First-principles data

## HgPb4S5 in R-3m
r2SCAN results
lowest optical-branch frequency at the BZ center (negative for an imaginary mode): 26.11 cm^-1

## Zn4VPN6 in Cm
HSE06 results
lowest optical-branch frequency at the BZ center (negative for an imaginary mode): 124.3 cm^-1

## In2LaCs3S6 in Cm
PBEsol results
lowest optical-branch frequency at the BZ center (negative for an imaginary mode): 52.12 cm^-1
orientationally averaged electronic relative permittivity εr,∞: 5.805
orientationally averaged refractive index in the long-wavelength limit: 2.409

## delafossite PdCoO2 in R-3m, -1.2% biaxial strain in the (0001) plane
HSE06 results
lowest optical-branch frequency at the BZ center (negative for an imaginary mode): 172.2 cm^-1